DFT results

compound; system; functional; remark; result
the second transition state in the aqueous cleavage of the Si-C bond of Si(OH)3-CH2NH2 (a cluster model of a low-k film, as made or after a plasma) by acid hydrolysis with H3O⁺; "3 further explicit waters, etchant at 1 mol/L, associative path; at this point: Si-C breaks and 2 H transfers"; ωB97M-V/SMD//B3LYP-D4; -; "Wiberg bond index of the Si–C bond to the leaving group 0.17; IAO atomic charge at the Si centre 1.90 e; q_IAO(leaving C) -0.68 e"
the reaction cyclo[C(CHC)CCHCHCH]* → cyclo[C(CHC)CCCHCH]* + H* on Rh(211); -; r2SCAN+rVV10//rev-vdW-DF2; "the same calculation in rev-vdW-DF2 missed its lab check; the slab's lower magnetic state isn't used"; Ea from the adsorbed reactant 0.73 eV
amorphous Ga-Zn oxide (Ga:Zn = 5:1); nearest metal to an H on metal at an O vacancy holding two H (charge 0); r²SCAN; "such values missed their lab check; a learned potential made the glass"; "mean absolute ⁷¹Ga NQCC (C_Q) across 4 sites where that atom is Ga 17.6 MHz; minimum absolute ⁷¹Ga quadrupolar coupling constant C_Q among 4 sites where that atom is Ga 11.1 MHz; largest magnitude of the ⁷¹Ga quadrupole coupling constant C_Q over 4 sites where the metal is Ga 26.2 MHz; ⁷¹Ga NMR C_Q magnitude spread (1σ, 4 sites where that atom is Ga) 6.5 MHz"
isolated Mo adatom on Cu(111) with 25% Pb in the top layer; -; r2SCAN+rVV10; "not checked against measurements; the adatom is metastable, as it's lower once it enters or rearranges the surface; functionals disagree on its spin; the added element's arrangement is assumed"; lowest hopping diffusion barrier 0.493 eV
atomic H adsorbed on Mo(110) precovered with 14.3 Si per nm²; 1.12 nm² cell; optB88-vdW//rev-vdW-DF2; the same calculation in rev-vdW-DF2 missed its lab check on clean surfaces; "energy of formation from H2(g) -0.31 eV; coverage-induced change in adsorption energy from the clean surface (positive if weaker) 0.36 eV"
reduced-density amorphous InGaZnO4 (ρ = 4.75 g cm⁻³); "O atom (bonded to 1 In, 1 Ga and 1 Zn; 3.76 Å from the defect) at an O vacancy holding one H (charge -1; as H on metal; the missing O was bonded to 3 In; nearest metals In at 2.0 Å, In at 2.6 Å, In at 2.9 Å, Zn at 3.1 Å and In at 3.6 Å)"; r²SCAN; "not checked against measurements; a learned potential made the glass; metals trap two of the electrons, and in HSE06 such forms are almost never as stable as charge +1; without the cell's charged background, about 0.2 eV higher per unit of positive charge; with the core hole its sign may differ"; "initial-state O 1s core-level binding energy shift relative to the O average in the defect-free film 0.44 eV; O 1s binding energy shift in the initial-state approximation, relative to the same atom without the defect 0.10 eV"
wz-AlN with a cation-site La concentration of 16.7%; single-domain, fully relaxed Al40La8N48 supercell, one special quasi-random structure; r2SCAN+rVV10; this method missed its lab check; "piezoelectric strain coefficient d33 5.7 pm/V; piezoelectric strain coefficient d31 -2.8 pm/V; piezoelectric strain coefficient d15 -7.2 pm/V; thin-film piezoelectric coefficient d33,f along c, substrate-clamped 3.78 pm/V"
the reaction Si3H8* → SiH3SiHSiH3* + H* on Co/Si-terminated CoSi(100); -; harmonic transition-state theory on rev-vdW-DF2; "this method missed its lab check on barriers; an adsorbate has partly split; it probably has a faster way to split; no saddle was found on the path"; "log10 k_fwd (s⁻¹) at 200 °C 11.0; log10 k_fwd (s⁻¹) at 300 °C 11.6; log10 k_fwd (s⁻¹) at 400 °C 12.0"